Calculated properties

Calculations on triclinic Rb<sub>7</sub>EuFe<sub>6</sub>O<sub>2</sub>(PO<sub>4</sub>)<sub>8</sub> (space group P-1) with r²SCAN+U yield a separation of the two highest valence bands in the VBM spin channel of 0.07 eV and a separation of the valence-band edges of the two spin channels of 0.05 eV.
Calculations on monoclinic C<sub>7</sub>H<sub>7</sub>N<sub>5</sub> (space group P2<sub>1</sub>/c) with r²SCAN+rVV10 yield a ΔE(VB1–VB2) of 0.00 eV.
Calculations on Rb2NaDyCl6 (space group Fm-3m) with r²SCAN+rVV10 yield a ΔE(VB1–VB2) of 0.00 eV.
With r²SCAN, we obtain for hexagonal Hf<sub>2</sub>TaB<sub>6</sub> (space group P6/mmm) (remark: metallic, and in good metals electrons carry most of the heat) a B/G of 1.17, a longitudinal sound velocity v<sub>L</sub> of 7.13 km/s, a v<sub>t</sub> of 4.51 km/s, a Debye sound velocity v<sub>D</sub> of 4.96 km/s, a T<sub>Debye</sub> of 695 K and a minimum lattice thermal conductivity κ<sub>min</sub> of 2.0 W m⁻¹ K⁻¹.
With r²SCAN, we obtain for tetragonal Ba<sub>5</sub>Zn<sub>2</sub>In (space group I4/mcm) a saturation magnetization of 0.007 T and a DOS spin polarization at E<sub>F</sub> of 34 %.
Calculations on orthorhombic C<sub>2</sub>H<sub>6</sub>Br<sub>3</sub>InSe (space group Pnma) with r²SCAN+rVV10 yield an electron density-of-states effective mass of 3.0 m0, an electron effective density of states (Nc) at 300 K of 1.3e+20 cm^-3, a spacing of the two lowest CBs of 0.00 eV, a m<sub>h</sub> of 2.7 m0, a m<sub>h</sub>* (DOS) of 5.8 m0 and a hole effective density of states (Nv) at 300 K of 3.5e+20 cm^-3.
With r²SCAN, we obtain for tetragonal BaMgPdSn<sub>2</sub> (space group I-4m2) an unscreened intraband plasma energy of 4.37 eV, a lowest principal unscreened plasma frequency of 4.20 eV, a ħω of the lowest plasmon of 11.28 eV, a percentage of solar radiation absorbed by an opaque slab of 49 %, a fraction of daylight transmitted by a 10-nm-thick film of 30 % and a width of the photon-energy range with hyperbolic dispersion of 0.00 eV.
With r²SCAN, we obtain for monoclinic MoNi (space group P2<sub>1</sub>/m) a 400–700 nm absorption cross section per volume of a sphere in water in the small-particle limit of 8.5 μm²/μm³ and a 700–1350 nm absorption cross section per volume of a sphere in water in the small-particle limit of 3.4 μm²/μm³.